Simulation summary

Task: estimate the r²SCAN+SOC result for a neutral missing Ti atom in Ta₂TiC₃ [P-3m1] (vs. pure elements, 48 atoms/cell).
Answer: E_form 7.26 eV

Q: What does DFT-r2SCAN give for a neutral Fe vacancy in UFe3B2 [P6/mmm] (36-atom cell, from the pure elements) (remark: doubtful: it includes the strain energy of another functional's geometry)?
A: The E_form is 1.95 eV.

Q: What does SevenNet-l3i5 (machine-learned potential) give for a neutral missing C atom (next to 3 Si and 1 W) in WSi₂C₃ [P3m1] (vs. pure elements, 24 atoms/cell)?
A: The E_form is 2.00 eV.

Task: estimate the DFT-r2SCAN result for a neutral N interstitial defect in La₂PdAgGe₂ [P-6m2] (vs. pure elements, 24 atoms/cell).
Answer: E_form -0.78 eV

Task: estimate the DFT-HSE06 result for a neutral O interstitial defect in Ba₃Ru₄Ga₄ [I-42m] (vs. pure elements, 33 atoms/cell) (remark: doubtful: it includes the strain energy of another functional's geometry).
Answer: E_form -2.48 eV

Task: estimate the DFT-r2SCAN result for a neutral Pd antisite on the Bi site in Pd₅BiSe [P4/mmm] (vs. pure elements, 28 atoms/cell).
Answer: E_form 0.87 eV

Q: What does BEEF-vdW give for a neutral missing Sn atom (site 3 of 3) in Sn₃Ge₁₃ [Cm] (Sn-rich environment, 48 atoms per supercell) (remark: doubtful: it includes the strain energy of another functional's geometry)?
A: The E_form is 0.28 eV.

Task: estimate the DFT-r2SCAN result for a neutral Br vacancy in Cs2InCrBr6 [Fm-3m] (30-atom cell, from the pure elements) (remark: not the ground state).
Answer: E_form 1.88 eV

Q: What does DFT-HSE06 give for a neutral native O interstitial in LaAg₂O₄ [I4₁/a] (vs. pure elements, 28 atoms/cell) (remark: doubtful: it includes the strain energy of another functional's geometry)?
A: The E_form is 3.78 eV.

Task: estimate the LAK result for a neutral native I interstitial in Pb₂AuI₇ [P-1] (vs. pure elements, 30 atoms/cell) (remark: doubtful: it includes the strain energy of another functional's geometry).
Answer: E_form 0.91 eV

Q: What does DFT (LDA) give for a neutral Se vacancy (next to 4 Pb and 2 Sn) in MgPb2Sn2Se5 [Imm2] (30-atom cell, from the pure elements) (remark: doubtful: it includes the strain energy of another functional's geometry)?
A: The E_form is 2.34 eV.

Task: estimate the r²SCAN+D4 result for a neutral missing Zn atom (next to 2 Zn) in Sr₃Zn₃Al [P-1] (vs. pure elements, 28 atoms/cell).
Answer: E_form 0.70 eV

Task: estimate the DFT-r2SCAN result for a neutral missing Te atom (next to 2 Cd and 2 Hg) in Cd₃HgTe₄ [Pmm2] (vs. pure elements, 32 atoms/cell).
Answer: E_form 2.04 eV

Q: What does MACE-MPA-0 (machine-learned potential) give for a neutral Ru vacancy in ZrRuAl [Cmcm] (36-atom cell, from the pure elements)?
A: The E_form is 2.14 eV.

Task: estimate the DFT-r2SCAN result for a neutral missing Ge atom (next to 3 Si and 1 Sn) in Sn₄Si₃Ge₅ [P3m1] (vs. pure elements, 36 atoms/cell).
Answer: E_form 2.01 eV

Q: What does DFT-PBEsol give for a neutral missing O atom (6-fold site) in Mg₆SiO₈ [Fm-3m] (vs. pure elements, 60 atoms/cell)?
A: The E_form is 6.88 eV.